Simulation summary

crystal  space group  theory  K0 [GPa]
NbIrCo  P6_3/mmc, hexagonal  DFT-PBEsol  292
Nb3V2W3  Cmmm, orthorhombic  DFT-PBEsol  232